Computed values

- amorphous InGaZnO_x (In/Ga/Zn molar ratio 5/1/3), O atom (bonded to 1 In, 1 Ga and 1 Zn; 3.51 Å from the defect) at interstitial H (charge -1; as a hydroxyl; nearest metals Zn at 2.3 Å, Zn at 2.6 Å, Zn at 2.6 Å, In at 2.7 Å and Ga at 3.0 Å): r²SCAN (remark: such values missed their lab check; a learned potential made the glass; it may ionize in a larger cell; metals trap two of the electrons, and in HSE06 such forms are almost never as stable as charge +1) quadrupole coupling C_Q of ¹⁷O 5.39 MHz, field-gradient asymmetry η 0.40
- amorphous SiO2 with 4.1 OH per nm², MoCl5 adsorbed on a full inhibitor layer of acetic acid (bound by AcOH + OH* → C2H3O2* + H2O; 3.4 per nm²), less one molecule per cell,, 1.45 nm² cell: transition-state theory on optB88-vdW//r2SCAN+rVV10 (remark: not checked against measurements; one patch of a glass that a learned potential made; the slab has a lower form; with estimated vibrations) Arrhenius activation energy of molecular desorption (400 °C) 1.14 eV, log10 of the rate constant of molecular desorption in s⁻¹ (250 °C) 6.8, log10 of the rate constant of molecular desorption in s⁻¹ (400 °C) 9.2, log10 of the rate constant of molecular desorption in s⁻¹ (550 °C) 10.8
- oxygen-vacancy–nitrogen complex near the interface of an amorphous HfO2 film on amorphous In3GaZn2O8, 0.5 Å into the amorphous In3GaZn2O8 from interface 1: HISS (remark: one site in one model; not checked against measurements) binding energy (positive if bound) relative to a free N atom (charge +1 before and after) 3.77 eV, binding energy (positive if bound) relative to a free N atom (charge 0 before and after) 3.74 eV
- Pca2₁ HfO2 with In on 3.12% and Nb on 3.12% of the cation sites, stress-free, one quasi-random Hf30InNbO64 cell: PBEsol mean static permittivity (at fixed strain) 22.8, static permittivity along the long axis a (at fixed strain) 20.4, static permittivity along b (at fixed strain) 25.2, static permittivity along the polar axis c (at fixed strain) 22.8
- 4H-carborundum in P6_3mc, oxygen–phosphorus complex (O_i–P_Si), in its lowest form at each charge: HSE06 (remark: not checked against measurements) change in formation energy at a hydrostatic volume change of -1.5% (charge +1, Fermi level at the valence band top) 157 meV, change in formation energy at a hydrostatic volume change of +1.5% (charge +1, Fermi level at the valence band top) -152 meV, change in formation energy at -2% biaxial strain in the (001) plane (charge +1, Fermi level at the valence band top) 32 meV, change in formation energy at +2% biaxial strain in the (001) plane (charge +1, Fermi level at the valence band top) 105 meV, change in formation energy at -1% strain under uniaxial stress along [100] in the most favourable orientation (charge +1, Fermi level at the valence band top) 30 meV, change in formation energy at +1% strain under uniaxial stress along [100] in the most favourable orientation (charge +1, Fermi level at the valence band top) 18 meV
- Ir cluster with 5 atoms on Mo(110), unreacted with the surface: PBEsol (remark: the same calculation in r2SCAN+rVV10 missed its lab check) energy of the heaped or upright form less the flat-lying form 2.61 eV
- bare GaAs(110) facet, reaction SiMe3(NMe2) → SiMe3* + NMe2* (dissociative adsorption), 1.35 nm² cell: ωB97M-V//r2SCAN+rVV10 (remark: not checked against measurements) adsorption energy before reaction (negative if bound) -1.19 eV, reaction energy (from the separated reactants to the product) -0.64 eV
- amorphous InGaZnO_x (In/Ga/Zn molar ratio 3/1/1), Ga atom (bonded to 4 O; 2.46 Å from the defect) at interstitial H (charge -1; as a hydroxyl; nearest metals Ga at 2.5 Å, In at 2.7 Å, In at 3.0 Å, In at 3.0 Å and In at 3.3 Å): r²SCAN (remark: not checked against measurements; a learned potential made the glass; it may ionize in a larger cell; metals trap two of the electrons, and in HSE06 such forms are almost never as stable as charge +1; includes a lasting rearrangement of the glass; without the cell's charged background, about 0.2 eV higher per unit of positive charge; with the core hole its sign may differ) initial-state Ga 1s binding-energy shift (relative to its element's mean in the defect-free film) -0.11 eV, initial-state Ga 1s binding-energy shift (relative to the same atom without the defect) 0.04 eV
- amorphous Si3N4, surface groups: 4.3 NH2/nm² + 4.3 NH/nm², bis(ethylcyclopentadienyl)ruthenium adsorbed on a full inhibitor layer of hexafluoroacetylacetone (enol) (bound by Hhfac + NH2* → C5HO2F6* + NH3; 1.7 per nm²), 1.16 nm² cell: optB88-vdW//r2SCAN+rVV10 (remark: not checked against measurements; one patch of a glass that a learned potential made; the slab has a lower form) molecular adsorption energy (negative if bound) -0.90 eV
- gas-phase dissociation AsMe2Ph → AsMePh + CH3: PBE0-D3(BJ)//ωB97X-D3(BJ) (remark: not checked against measurements) bond dissociation energy at 0 K 2.58 eV
- Pbca HfO2 doped with 6.25% Sn on the cation sublattice plus 1.56% uncompensated vacancies on the O sublattice, stress-free, one quasi-random Hf30Sn2O63 cell: LDA (remark: not checked against measurements) computed band gap (counting any defect levels) 2.51 eV
- gas-phase dissociation V(O)Me3 → V(O)Me2 + CH3: r2SCAN-D4//ωB97X-D3(BJ) (remark: not checked against measurements) bond dissociation energy at 0 K 2.50 eV
- NH(ads) → H(ads) + N(ads) on Rh(111) at 4.0 nm⁻² C precoverage, 1.01 nm² cell: r2SCAN+rVV10//rev-vdW-DF2 (remark: the same calculation in rev-vdW-DF2 missed its lab check on clean surfaces' barriers; the layer rearranges into a higher form than its reference, and a lower one may exist; the slab's lower magnetic state isn't used) activation barrier from the adsorbed reactant 1.23 eV
- amorphous InGaZnO4 (cooled at 270 K/ps), Zn atom (with a share of the trapped electrons; neighbours O at 1.98, 2.17 and 2.20 Å; nearest metal In at 2.58 Å; 1.57 Å from the defect) at an O vacancy holding one H (charge -1; as H on metal; the missing O was bonded to 1 In, 1 Ga and 1 Zn; nearest metals Zn at 1.6 Å, In at 2.0 Å, Ga at 2.5 Å, Zn at 3.1 Å and Zn at 3.5 Å): LAK ΔSCF on r2SCAN geometries (remark: not checked against measurements; a learned potential made the glass; it may ionize in a larger cell; metals trap two of the electrons, and in HSE06 such forms are almost never as stable as charge +1; includes a lasting rearrangement of the glass; without the cell's charged background, about 0.2 eV higher per unit of positive charge) core-level Zn 2p binding-energy shift (relative to its element's mean in the defect-free film) -0.03 eV
- Cu3Al in Pmmn, Al on Cu's site, the 4e Cu site, with the a axis shorter than b: PBEsol + dilute-defect thermodynamics (remark: not checked against measurements) effective formation energy at low temperature (stoichiometric crystal) 0.39 eV
- gas-phase reaction Ru(Me-amd)2(CO)2 → RuH(Me-amd)(CO)2 + CH3NC(CH3)NCH2, Me-amd: N,N'-dimethylacetamidinate: PBE0-D3(BJ) (remark: not checked against measurements) reaction enthalpy at 298 K 201.2 kJ/mol, reaction entropy at 298 K and 1 bar 204 J/(mol K)